First-principles data

| Crystal | Symmetry | System | Method | Remark | Average electron effective mass [m0] | measured |
|---|---|---|---|---|---|---|
| SrCaY4O8 | F-43m | - | PBEsol | - | 0.44 | - |
| SeSr4Te3 | Cmmm | - | MVS | doubtful | 0.36 | - |
| C10H22 | P-1 | - | r²SCAN+D3(BJ) | - | 2.61 | - |
| tin selenide (SnSe) | P21/m | - | rVV10 | doubtful | 0.13 | - |
| Al3AsGa4P6 | R3m | on the lattice of In4Al3P6As | r²SCAN | - | 0.10 | - |
| GeLi2Se4Zn | I-42m | - | r²SCAN | doubtful | 0.22 | - |
| gallium tantalum oxide (GaTaO4) | P1 | - | r²SCAN | - | 1.44 | - |
| K2AuCuTe2 | C2/m | - | PBEsol | - | 0.31 | - |
| Cl6Rb2Se | Fm-3m | - | HSE06 | - | 0.59 | - |
| As4S3Te3 | Cm | +2.4% biaxial strain in the (001) plane | rev-vdW-DF2 | doubtful | 0.22 | - |
| 15R-CSi | - | +2.25% shear strain between [11-20] and [1-100] | BLYP | - | 0.37 | unstrained CSi (15R, R3m): electron mass = 1 m_e |
| Sr2MgTe3 | P-3m1 | - | r²SCAN | - | 0.37 | - |
| strontium telluride (Sr2Te3) | P-1 | - | r²SCAN+D3(BJ) | - | 0.20 | - |
| aluminum oxide (AlO) | Imm2 | -3% biaxial strain in the (010) plane, other dimensions held | r²SCAN | - | 0.64 | - |
| C8H8N2O2 | C2/c | at 3 GPa | rVV10 | - | 1.56 | - |
| magnesium gallium selenide (MgGa2Se4) | P-42m | - | HSE06 | - | 0.18 | - |